RPBE//r²SCAN+rVV10 run on otherwise clean Si0.5Ge0.5(001)-(2×1) strained to the Si lattice constant (−2.0%), reaction GaCH3* → Ga* + CH3* (decomposition of an adsorbed fragment; the group's CH3 moves to a surface Ge atom that is two bonds from its site) bridging the two atoms of one dimer (Si and Si), slab model with a 2.36 nm² lateral cell (remark: not checked against measurements; one random arrangement of the alloy; the initial surface has a lower form; the surface rearranged as it relaxed) finished: reaction energy = -0.71 eV, reaction energy (to the product, at the best site found) = -0.98 eV